DFT results

CaNi4Sn6 (I-42m), (001) surface, 14.0 Å film / optB88-vdW (remark: doubtful: it includes the strain energy of another functional's geometry) / surface energy γ 0.6 J/m^2
In2PAs (P-6m2), (11-20)-oriented surface, t_film = 9.7 Å / HSE06 (remark: doubtful: it includes the strain energy of another functional's geometry) / surface energy γ 0.5 J/m^2
Ti3In2 (R-3m), (0001)-oriented surface, t_film = 14.6 Å / PBEsol / surface energy γ 1.9 J/m^2
Co (Fm-3m), (110)-oriented surface, t_film = 11.0 Å / LDA (remark: doubtful: it includes the strain energy of another functional's geometry) / surface energy γ 3.1 J/m^2 [lab value: Co (Fm-3m): mean surface energy = 2.282 J/m² (high temperature, near melting point)]
chalcopyrite BeGeN2, (110)-oriented surface, t_film = 4.4 Å / r2SCAN / surface energy γ 2.4 J/m^2
Ba2In2O5 (C2/m), (001)-oriented surface, t_film = 11.9 Å / r2SCAN+D3(BJ)-ATM / surface energy γ 1.2 J/m^2
Mg2LaZn2Sn2 (R-3m), (11-20)-oriented surface, t_film = 4.7 Å / HSE06 (remark: doubtful: it includes the strain energy of another functional's geometry) / surface energy γ 0.7 J/m^2
BaNiCu2 (R3m), (11-20)-oriented surface, t_film = 6.3 Å / HSE06 (remark: doubtful: it includes the strain energy of another functional's geometry) / surface energy γ 0.8 J/m^2